DFT results

formula & space group & system & method & result \\
\hline
Mo3CoB3 & Cmcm & B 1s core level, reference: ZrB2, in space group 191 & r2SCAN & binding energy from the Fermi level 188.03 eV; binding energy shift 0.13 eV; initial state part of the shift 0.33 eV; screening part of the shift -0.19 eV \\
Fe$_{8}$As & I4/mmm & As 3d, reference: arsenic, in space group 166 & r2SCAN & binding energy from the Fermi level 41.38 eV; binding energy shift -0.32 eV; initial state part of the shift -0.10 eV; screening part of the shift -0.22 eV \\
δ-TaN & Fm-3m & N 1s core level & HSE06 & binding energy from the Fermi level 398.10 eV \\
chromium tetraboride & Immm & B 1s, reference: ZrB2, in space group 191 & r2SCAN & binding energy from the Fermi level 187.69 eV; binding energy shift -0.21 eV; initial state part of the shift -0.20 eV; screening part of the shift -0.01 eV \\
L21 Co$_{2}$MnAl & - & Mn 2p, reference: ferromagnetic MnP, in space group 62 & r2SCAN & binding energy from the Fermi level 638.21 eV; binding energy shift -0.49 eV; initial state part of the shift -0.92 eV; screening part of the shift 0.44 eV \\
Ni3Cu & Pm-3m & Ni 2p core level, reference: NiAl, in space group 221 & r2SCAN & binding energy from the Fermi level 851.97 eV; binding energy shift -0.83 eV; initial state part of the shift -0.25 eV; screening part of the shift -0.58 eV \\
Ta$_{5}$N$_{6}$ & P6$_{3}$/mcm & Ta 4f, reference: tantalum, in space group 229 & r2SCAN & binding energy from the Fermi level 24.07 eV; binding energy shift 2.47 eV; initial state part of the shift 2.36 eV; screening part of the shift 0.10 eV \\
SrRh$_{2}$P$_{2}$ & I4/mmm & P 2p, reference: CoP, in space group 62 & r2SCAN & binding energy from the Fermi level 129.10 eV; binding energy shift -0.40 eV; initial state part of the shift -0.34 eV; screening part of the shift -0.06 eV \\
PdGa & P213 & Ga 2p core level, reference: gallium, in space group 64 & r2SCAN & binding energy from the Fermi level 1116.37 eV; binding energy shift -0.03 eV; initial state part of the shift -0.24 eV; screening part of the shift 0.21 eV \\
V$_{5}$Mo$_{4}$Al & P4/mmm & Al 2p, reference: aluminium, in space group 225 & r2SCAN & binding energy from the Fermi level 71.66 eV; binding energy shift -1.04 eV; initial state part of the shift -1.33 eV; screening part of the shift 0.30 eV \\
Y4Mg3Ni2 & P2/m & Ni 2p3/2 core level & HSE06 & binding energy from the Fermi level 850.38 eV \\
Zr$_{2}$AsPS$_{2}$ & Imm2 & As 3d5/2 & HSE06 & binding energy from the Fermi level 39.97 eV \\
Hf$_{5}$Ga$_{3}$ & P6$_{3}$/mcm & Hf 4f, reference: hafnium, in space group 194 & r2SCAN & binding energy from the Fermi level 14.06 eV; binding energy shift -0.14 eV; initial state part of the shift -0.12 eV; screening part of the shift -0.02 eV \\
BaZn$_{2}$ & C2/c & Ba 3d, reference: barium, in space group 229 & r2SCAN & binding energy from the Fermi level 779.67 eV; binding energy shift -0.83 eV; initial state part of the shift -0.95 eV; screening part of the shift 0.12 eV \\
Y$_{2}$V$_{2}$O$_{7}$ & Fd-3m & Y 3d, reference: yttrium, in space group 194 & r2SCAN & binding energy from the Fermi level 156.51 eV; binding energy shift 0.71 eV; initial state part of the shift -1.18 eV; screening part of the shift 1.89 eV \\
HfPtSi & Pnma & Hf 4f, reference: hafnium, in space group 194 & r2SCAN & binding energy from the Fermi level 14.76 eV; binding energy shift 0.56 eV; initial state part of the shift 0.34 eV; screening part of the shift 0.22 eV \\
epsilon-tungsten hemicarbide & - & W 4f7/2 & HSE06 & binding energy from the Fermi level 31.69 eV \\
Ti3O & P-31c & Ti 2p core level, reference: titanium, in space group 194 & r2SCAN & binding energy from the Fermi level 453.94 eV; binding energy shift 0.14 eV; initial state part of the shift 0.09 eV; screening part of the shift 0.05 eV \\
B20 cobalt monosilicide & - & Si 2p, reference: silicon, in space group 227 & r2SCAN & binding energy from the Fermi level 99.68 eV; binding energy shift 0.89 eV; initial state part of the shift 0.94 eV; screening part of the shift -0.05 eV \\
lautite (CuAsS) & - & Cu 2p, reference: copper, in space group 225 & r2SCAN & binding energy from the Fermi level 933.07 eV; binding energy shift 0.37 eV; initial state part of the shift -0.24 eV; screening part of the shift 0.61 eV \\
BaAg$_{2}$Sn & R-3m & Ag 3d5/2 & HSE06 & binding energy from the Fermi level 366.83 eV \\
In3Se4 & R-3m & Se 3d core level, reference: 2H-NbSe2, in space group 194 & r2SCAN & binding energy from the Fermi level 53.87 eV; binding energy shift 0.77 eV; initial state part of the shift 0.74 eV; screening part of the shift 0.03 eV \\
YWGe$_{3}$ & P6$_{3}$/mmc & Ge 3d5/2 & HSE06 & binding energy from the Fermi level 29.26 eV \\
L12 TaRh$_{3}$ & Pm-3m & Ta 4f, reference: tantalum, in space group 229 & r2SCAN & binding energy from the Fermi level 23.34 eV; binding energy shift 1.74 eV; initial state part of the shift 1.56 eV; screening part of the shift 0.18 eV \\